Q: What does PBE0 give for cesium hexafluorotitanate(IV) (Cs2TiF6) (P-3m1) (+0.75% (0001) biaxial strain)?
A: The calculated VBM–CBM gap is 7.95 eV.